First-principles data

GGA-PBEsol predicts that the band of the free N-H stretch of hydrogen-bonded NH2 bonded to Si (the higher in wavenumber of 2 such; one mode per cell) at the reacting site before the step N-H* + N-Hf(NH2)3* → (N)2Hf(NH2)2* + NH3 (earlier: HfCl4 binds at N-H and loses Cl as HCl, then NH3 replaces the grafted group's Cl with NH2, releasing HCl (three times)) on β-Si3N4(0001) with 6.0 NH2 and 6.0 NH per nm² (1.5 nm² cell) has a mean length of the stretching bonds of 1.023 Å.